Task: estimate the DFT-r2SCAN result for Ti₂Fe₃Zn [P6₃/mmc].
Answer: energy width ΔE of the hyperbolic window 0.00 eV and average interband ε₂ between 800 and 2500 nm 43

Task: estimate the r²SCAN+rVV10 result for SrCa₂ZnSe₄ [Cmcm].
Answer: calculated minimum direct energy gap 2.45 eV